First-principles data

Within r2SCAN+rVV10, tetragonal P42/nmc Hf$_{0.5}$Zr$_{0.5}$O$_2$ with La and W substituting 6.25% and 3.12% of the cations, respectively (fully relaxed, single Zr$_{15}$Hf$_{14}$La$_2$WO$_{64}$ SQS) is found to have a CN_eff(W) of 4.7, an average length of bonds to W of 1.863 Å, a CN_eff(O) of 3.2 and an average length of bonds to O of 2.139 Å.